DFT results

| Compound | Space group | System | measured | Functional | Calculated band gap [eV] |
|---|---|---|---|---|---|
| NOClF4 | I4cm | at 1.5 GPa | - | r²SCAN+D3(BJ) | 2.46 |
| trigonal Sb3AlN3P | P3m1 | - | - | DFT-HSE06 | 0.17 |
| thortveitite-type scandium pyrogermanate | - | - | - | evGW0@PBEsol | 6.88 |
| hexagonal PbTe (lead telluride) | P6_3/mmc | (11-20) plane strained biaxially by +1.2% | unstrained PbTe (phase not stated): band gap = 0.31 eV (298 K, direct, at L point) | LC-ωPBE+SOC | 3.04 |
| Lu2Zr2Ag | I4/mmm | - | - | HSE03 | 0.00 |
| MgLuNO | P4/mmm | on the lattice of MgScNO | - | HSE12s | 1.79 |
| trigonal BiHgAgF6 | P3 | - | - | AM05 | 1.73 |
| rhombohedral BSe (boron monoselenide) | R-3m | (0001) plane strained biaxially by +1% | - | HSE06+D3(BJ) | 2.56 |
| tetragonal AlInCdSe4 | I-4 | - | - | DFT-HSE06 | 2.37 |
| CdI2-type hafnium disulfide | - | (0001) plane strained biaxially by +0.75% | unstrained HfS2 (P-3m1): band gap = 1.96 eV (indirect) | GW (G₀W₀@r²SCAN) | 2.23 |
| Zn4Pb2Se4TeS | Cm | on the lattice of Zn4Hg2Se4TeS | - | rMS-RPBEl | 0.31 |
| orthorhombic PF3 (phosphorus trifluoride) | Ama2 | P = 1.5 GPa | - | DFT (LDA) | 5.48 |